Simulation summary

compound	case	theory	remark	result
oxygen vacancy near the a-SiO2/a-InGaZnO4 interface (model 2)	a-InGaZnO4 side, 5.5 Å from interface 2, local coordination 3 Ga + 1 In	DFT-r2SCAN	one site in one model; one charge is only metastable; the glass itself may hold the carrier; not converged with the cell's size; a lower structure may be missing; the same calculation in HSE06 missed its lab check	+2/0 trap level above the valence band edge of amorphous InGaZnO4 2.48 eV
extra H atom at an interstitial site near the amorphous Al2O3/amorphous InGaZnO4 interface	6.5 Å inside a-InGaZnO4 from interface 2, coordinated by 1 O (q = +1) or 2 Zn (q = -1)	DFT-HSE06	one site in one model; one charge is only metastable; the glass itself may hold the carrier; this method missed its lab check	+1/-1 trap level above the valence band edge of amorphous InGaZnO4 3.61 eV; thermodynamic transition level (+1/-1), energy below the conduction band minimum of amorphous InGaZnO4 -0.99 eV; +1/-1 trap level above the valence band edge of amorphous Al2O3 3.55 eV; thermodynamic transition level (+1/-1), energy below the conduction band minimum of amorphous Al2O3 1.89 eV